DFT results

When the reaction W(CO)6 → W(CO)5* + CO* (dissociative adsorption) on pristine Ir(111) surface (1.02 nm² surface cell) is calculated with RPBE//r²SCAN+rVV10 (remark: not checked against measurements; other bonds change too), the reaction energy from separated reactants to product is -0.49 eV.

When the reaction RhCp(CO)2* + H* → Rh(CO)2* + CpH* on Rh(100) is calculated with r²SCAN+rVV10//rev-vdW-DF2 (remark: this method puts whole depositions too far uphill; an adsorbate's ring lies on the surface, and has nearly left its metal), the reaction energy with each species adsorbed separately is -0.03 eV.